| Formula | Space group | Method | DOS within ~0.4 eV of EF [states/eV per atom] |
|---|---|---|---|
| MoSi3C4 | P3m1 | rSCAN | 0.214 |
| Sn5CGe4 | Imm2 | GGA-PBEsol | 0.112 |